Relaxed structures from a DFT study of Hf(HCl)(NH2)Cl adsorbed on Hf/N-terminated HfN(100)

They can include metastable forms and reference structures, such as a clean host or a free molecule. Learned potentials proposed many of the starting structures, and made any amorphous part.

A slab (Cl2H3Hf41N41), relaxed in rev-vdW-DF2 with the first 40 atoms held:
87
Lattice="10.1277 0 0 0 10.1277 0 0 0 25" pbc="T T F"
N 0.01 0 6
Hf 5.074 0 6
N 3.048 1.013 6
Hf 8.112 1.013 6
Hf 1.023 2.026 6
N 6.087 2.026 6
Hf 4.061 3.038 6
N 9.125 3.038 6
N 2.035 4.051 6
Hf 7.099 4.051 6
Hf 0.01 5.064 6
N 5.074 5.064 6
Hf 3.048 6.077 6
N 8.112 6.077 6
N 1.023 7.089 6
Hf 6.087 7.089 6
N 4.061 8.102 6
Hf 9.125 8.102 6
Hf 2.035 9.115 6
N 7.099 9.115 6
Hf 0.01 0 8.265
N 5.074 0 8.265
Hf 3.048 1.013 8.265
N 8.112 1.013 8.265
N 1.023 2.026 8.265
Hf 6.087 2.026 8.265
N 4.061 3.038 8.265
Hf 9.125 3.038 8.265
Hf 2.035 4.051 8.265
N 7.099 4.051 8.265
N 0.01 5.064 8.265
Hf 5.074 5.064 8.265
N 3.048 6.077 8.265
Hf 8.112 6.077 8.265
Hf 1.023 7.089 8.265
N 6.087 7.089 8.265
Hf 4.061 8.102 8.265
N 9.125 8.102 8.265
N 2.035 9.115 8.265
Hf 7.099 9.115 8.265
Hf 8.114 1.012 10.52
Hf 1.032 2.036 10.519
Hf 4.054 3.061 10.523
Hf 7.086 4.057 10.522
Hf 0.041 5.073 10.525
N 1.02 7.089 10.545
Hf 6.061 7.085 10.521
Hf 9.143 8.095 10.52
Hf 2.042 9.086 10.527
Hf 5.068 10.116 10.519
N 0.017 0.001 10.555
N 3.049 1.011 10.566
N 6.082 2.023 10.556
N 9.125 3.046 10.56
N 2.041 4.052 10.572
N 5.071 5.067 10.553
Hf 3.047 6.077 10.64
N 8.114 6.077 10.554
N 4.058 8.101 10.571
N 7.102 9.108 10.56
Hf 0.006 0.011 12.698
Hf 3.051 1.011 12.709
Hf 6.093 2.017 12.7
Hf 9.116 3.029 12.705
Hf 8.111 6.076 12.69
Hf 7.114 9.123 12.704
N 8.114 1.013 12.846
N 4.075 3.003 12.796
Hf 2.017 4.002 12.819
N 7.129 4.037 12.811
Hf 5.121 5.038 12.796
N 10.108 5.051 12.806
N 3.05 6.076 12.827
Hf 0.99 7.109 12.836
N 6.123 7.102 12.793
Hf 4.093 8.144 12.818
N 9.106 8.112 12.818
N 2.027 9.146 12.809
N 5.083 0.009 12.856
N 1.022 2.014 12.855
Hf 3.053 6.078 14.916
N 1.121 7.036 15.123
Cl 5.257 4.982 15.487
H 0.374 6.476 15.553
H 1.107 7.966 15.56
H 4.224 5.499 17.682
Cl 3.064 6.091 17.783

A slab (Cl2H3Hf41N41), relaxed in rev-vdW-DF2 with the first 40 atoms held:
87
Lattice="10.1277 0 0 0 10.1277 0 0 0 25" pbc="T T F"
N 0.01 0 6
Hf 5.074 0 6
N 3.048 1.013 6
Hf 8.112 1.013 6
Hf 1.023 2.026 6
N 6.087 2.026 6
Hf 4.061 3.038 6
N 9.125 3.038 6
N 2.035 4.051 6
Hf 7.099 4.051 6
Hf 0.01 5.064 6
N 5.074 5.064 6
Hf 3.048 6.077 6
N 8.112 6.077 6
N 1.023 7.089 6
Hf 6.087 7.089 6
N 4.061 8.102 6
Hf 9.125 8.102 6
Hf 2.035 9.115 6
N 7.099 9.115 6
Hf 0.01 0 8.265
N 5.074 0 8.265
Hf 3.048 1.013 8.265
N 8.112 1.013 8.265
N 1.023 2.026 8.265
Hf 6.087 2.026 8.265
N 4.061 3.038 8.265
Hf 9.125 3.038 8.265
Hf 2.035 4.051 8.265
N 7.099 4.051 8.265
N 0.01 5.064 8.265
Hf 5.074 5.064 8.265
N 3.048 6.077 8.265
Hf 8.112 6.077 8.265
Hf 1.023 7.089 8.265
N 6.087 7.089 8.265
Hf 4.061 8.102 8.265
N 9.125 8.102 8.265
N 2.035 9.115 8.265
Hf 7.099 9.115 8.265
Hf 8.12 1.034 10.517
Hf 1.016 2.052 10.515
Hf 4.059 3.077 10.519
Hf 7.097 4.073 10.522
Hf 3.042 6.059 10.532
Hf 6.08 7.055 10.514
Hf 9.132 8.074 10.517
Hf 2.025 9.091 10.522
Hf 5.072 10.123 10.516
N 0.01 0.002 10.557
N 3.046 1.018 10.565
N 6.08 2.031 10.567
N 9.12 3.044 10.562
N 2.04 4.051 10.565
N 5.069 5.064 10.558
N 8.115 6.074 10.584
N 1.024 7.088 10.561
N 4.059 8.092 10.566
N 7.103 9.109 10.57
Hf 0.013 5.061 10.653
Hf 0.006 0.002 12.692
Hf 3.051 1 12.696
Hf 6.074 2.02 12.706
Hf 4.068 8.109 12.705
Hf 7.092 9.128 12.704
N 5.069 0 12.841
N 8.095 0.983 12.806
N 1.029 1.994 12.788
N 4.08 3.017 12.793
Hf 9.087 2.995 12.814
Hf 2.068 4.015 12.831
N 7.064 4.041 12.762
N 3.06 6.089 12.79
Hf 8.056 6.103 12.829
N 6.074 7.105 12.815
N 9.108 8.138 12.798
N 2.039 9.133 12.826
N 0.018 5.059 12.854
Hf 5.075 5.064 12.938
Hf 1.032 7.131 12.856
H 5.13 5.095 14.831
Hf 10.05 5.064 14.933
N 0.903 6.995 15.153
Cl 2.147 3.957 15.437
Cl 8.865 2.935 15.463
H 0.333 7.758 15.532
H 1.807 7.008 15.638

A slab (Cl2H3Hf41N41), relaxed in rev-vdW-DF2 with the first 40 atoms held:
87
Lattice="10.1277 0 0 0 10.1277 0 0 0 25" pbc="T T F"
N 0.01 0 6
Hf 5.074 0 6
N 3.048 1.013 6
Hf 8.112 1.013 6
Hf 1.023 2.026 6
N 6.087 2.026 6
Hf 4.061 3.038 6
N 9.125 3.038 6
N 2.035 4.051 6
Hf 7.099 4.051 6
Hf 0.01 5.064 6
N 5.074 5.064 6
Hf 3.048 6.077 6
N 8.112 6.077 6
N 1.023 7.089 6
Hf 6.087 7.089 6
N 4.061 8.102 6
Hf 9.125 8.102 6
Hf 2.035 9.115 6
N 7.099 9.115 6
Hf 0.01 0 8.265
N 5.074 0 8.265
Hf 3.048 1.013 8.265
N 8.112 1.013 8.265
N 1.023 2.026 8.265
Hf 6.087 2.026 8.265
N 4.061 3.038 8.265
Hf 9.125 3.038 8.265
Hf 2.035 4.051 8.265
N 7.099 4.051 8.265
N 0.01 5.064 8.265
Hf 5.074 5.064 8.265
N 3.048 6.077 8.265
Hf 8.112 6.077 8.265
Hf 1.023 7.089 8.265
N 6.087 7.089 8.265
Hf 4.061 8.102 8.265
N 9.125 8.102 8.265
N 2.035 9.115 8.265
Hf 7.099 9.115 8.265
Hf 8.095 1.002 10.512
Hf 1.044 2.017 10.517
Hf 4.068 3.012 10.52
Hf 7.097 4.047 10.514
Hf 0.006 5.071 10.523
Hf 3.058 6.095 10.517
Hf 6.083 7.123 10.527
N 4.064 8.094 10.546
Hf 9.116 8.11 10.523
Hf 2.069 9.123 10.527
N 0.018 0.002 10.563
N 3.048 1.012 10.566
N 6.085 2.019 10.579
N 9.133 3.031 10.556
N 2.041 4.058 10.558
N 5.074 5.064 10.559
N 8.104 6.084 10.557
N 1.025 7.097 10.556
N 7.098 9.12 10.59
Hf 5.067 10.124 10.642
Hf 0.024 0.008 12.703
Hf 9.137 3.054 12.697
Hf 2.032 4.061 12.697
Hf 5.08 5.063 12.695
Hf 8.12 6.072 12.707
Hf 1.012 7.084 12.697
Hf 3.026 1.046 12.845
N 8.169 1.035 12.771
N 0.999 2.047 12.801
Hf 6.125 2.063 12.785
N 4.055 3.08 12.787
N 3.044 6.057 12.809
N 6.1 7.064 12.805
Hf 4.049 8.072 12.836
N 9.141 8.109 12.85
N 2.013 9.109 12.812
Hf 7.166 9.129 12.848
N 5.076 10.118 12.827
N 7.109 4.062 12.853
N 0.018 5.07 12.851
Hf 5.055 0.029 14.945
N 4.157 8.194 15.096
Cl 2.909 1.242 15.514
H 4.795 7.496 15.502
H 3.26 8.138 15.593
Cl 6.099 0.852 17.136
H 5.211 1.423 18.033
